Compound; Symmetry; System; Functional; Remark; Result
anatase (titania); -; Mn incorporated on the Ti sublattice (MnTi), charge 0, spin 3/2, about D2d symmetry, nucleus: Mn with 6 O at 1.89 to 1.90 Å, part of the defect and with the most spin; DD-PBE0 on HSE06 geometries; not checked against measurements; quadrupole coupling eQVzz/h of ⁵⁵Mn -16.5 MHz
GaN/Si₃N₄ heterostructure formed on the polar surfaces of GaN; -; "N atom (bonded to 1 H at 1.02 Å and 2 Si at 1.71 to 1.75 Å; 3.2 Å from the defect's centre; 2.2 Å into the amorphous Si3N4 from the interface at the N face (000-1) of GaN) at an N vacancy (charge +3; 5.3 Å into the amorphous Si3N4 from the interface at the N face (000-1) of GaN) in a stack"; r2SCAN ΔSCF on HSE06 geometries; "atoms' shifts narrowly missed their lab check; one small model of the interface; includes a wider rearrangement of the stack"; core-level N 1s binding-energy shift (relative to the same atom without the defect) 0.54 eV
chlorine-terminated Ge(110) surface; -; "reaction PH3(g) + Cl* → PH2* + HCl(g) (exchange with a surface group; the two bonds swap partners) at a surface Ge atom, 1.36 nm² surface cell"; transition-state theory on ωB97M-V//r2SCAN+rVV10 with a CCSD(T) cluster correction; "not checked against measurements; includes the strain of a crowded layer"; "log10 of the rate of crossing the barrier in s⁻¹ (from the gas at 1 Torr, per free site, 300 °C) -16.3; log10 of the rate of crossing the barrier in s⁻¹ (from the gas at 1 Torr, per free site, 400 °C) -13.6; log10 of the rate of crossing the barrier in s⁻¹ (from the gas at 1 Torr, per free site, 500 °C) -11.6; log10 of the rate constant of crossing the barrier in s⁻¹ (from the adsorbed state, 300 °C) -9.4; log10 of the rate constant of crossing the barrier in s⁻¹ (from the adsorbed state, 400 °C) -6.6"
reaction Mo(N(CH3)2)4(g) + 24/13 SiH4(g) → Mo(s) + 24/13 SiH3N(CH3)2(g) + 24/13 HN(CH3)2(g) + 4/13 C2H6(g) + 2/13 N2(g); -; -; CCSD(T) with measured sublimation enthalpies; -; reaction enthalpy at 298 K -2.97 eV
bare GaAs(110); -; "F atom (bonded to C; F-C 1.40 Å; one of 2 alike) of intact adsorbed hexafluorobutadiene, coverage 0.74 per nm²"; PBEsol ΔSCF on r2SCAN+rVV10 geometries; not checked against measurements; core-level F 1s binding-energy shift (relative to F bonded to C in gaseous C4F6, F-C 1.31 Å) -3.91 eV
cubic diamond (carbon); -; pair made of a substitutional Si atom and interstitial C (Si_C–Cᵢ), charge +1, spin 1/2, about Cs symmetry, nucleus: C with 4 C at 1.48 to 1.58 Å, 2.18 Å from the atom with the most spin, mean of 2 alike; PBEsol on HSE06 geometries; -; "isotropic ¹³C hyperfine coupling a 24.1 MHz; axial ¹³C hyperfine coupling b (A∥ = a + 2b) 2.33 MHz; net spin on the atom (in its Voronoi cell) 0.019 electrons"
aluminium nitride; -; pair made of Ca incorporated on the Al sublattice and H in an interstitial position (Ca_Al–Hᵢ), charge +1, spin 1/2, about C1 symmetry, nucleus: Ca with 5 N at 2.17 to 2.86 Å, part of the defect, 2.24 Å from the atom with the most spin; r2SCAN on HSE06 geometries; the isotropic part lacks core polarization; "isotropic ⁴³Ca hyperfine coupling a -15.1 MHz; axial ⁴³Ca hyperfine coupling b (A∥ = a + 2b) -6.82 MHz"
near-interface V_O–H complex for Hf₀.₅Zr₀.₅O₂/SiO₂ on Si(001); -; 0.1 Å into the amorphous SiO2 from interface 2, the first interface of SiO2 with Hf0.5Zr0.5O2; HISS; "one site in one model; the passivant doesn't stay bonded at the defect; its depth differs with its charge; not checked against measurements"; binding energy (positive if bound) relative to a free H atom (charge +2 before and after) 1.10 eV
elementary step SiH(CH₃)₃* → SiH(CH₃)₂* + CH₃* on Ru(0001) in the presence of 5.9 preadsorbed CH₃ per nm²; -; surface cell area 1.02 nm²; rev-vdW-DF2; "this method missed its lab check on clean surfaces' barriers; an adsorbed state may be short-lived; only an estimate, as no saddle converged"; activation barrier from the adsorbed reactant 0.63 eV
gas–solid reaction Ti(C₆H₆)₂(g) + 9 AlH(CH₃)₂(g) → Al₃Ti(s) + 6 Al(CH₃)₃(g) + 2 C₆H₆(g) + 9/2 H₂(g), written per Ti(C₆H₆)₂ molecule; -; -; r2SCAN+rVV10//rev-vdW-DF2; this method missed its lab check, putting depositions too far uphill; "electronic reaction energy -6.08 eV; reaction free energy with each gas at 1 bar (200 °C) -6.41 eV; reaction free energy with each gas at 1 bar (300 °C) -6.52 eV; reaction free energy with each gas at 1 bar (400 °C) -6.63 eV"
trinickel aluminide; Pm3̄m; Cu3Au-type (L1_2), tensile loading in the [100] direction, zero transverse and shear stresses; PBEsol; past the first instability in PBEsol; "distance between the Ni-Ni neighbours that the load stretches most (at 12.5% tensile strain) 2.609 Å; distance between the Ni-Ni neighbours that the load stretches most (at 15% tensile strain) 2.637 Å; distance between the Ni-Ni neighbours that the load stretches most (at 17.5% tensile strain) 2.667 Å; distance between the Ni-Ni neighbours that the load stretches most (at 20% tensile strain) 2.698 Å; distance between the Ni-Ni neighbours that the load stretches most (at 22.5% tensile strain) 2.729 Å; distance between the Ni-Ni neighbours that the load stretches most (at 25% tensile strain) 2.761 Å"
a shorted capacitor of polar (Pca21) HfO2 (001) between W(110) electrodes; -; 8 cation planes thick, bcc W strained to fit the film, abrupt single-domain model, polarization counted from cubic fluorite, polarized from bottom to top, with one O moved from the film's outermost layer into the electrode at the top interface, one per 79 Å², neutral cell; PBEsol with a finer k-mesh on r2SCAN+rVV10 geometries; the same calculation in r2SCAN+rVV10 missed its lab check; energy to move that O into the electrode 3.20 eV